Simulation summary

r²SCAN run on Y3Rh2Cd3 in P-62m finished: volume = 22.4 Å³ per atom
r²SCAN run on FeCoB2 in P2_1/m finished: volume = 7.8 Å³ per atom